Crystal & Space group & System & Functional & Si's acceptor level above the valence-band top [eV] & Defect's deepest level, from the nearer band edge [eV] \\
\hline
SrMg2As2 & P-3m1 & Si on As's site & r2SCAN+rVV10, against HSE06's band edges & 0.56 & 0.56 \\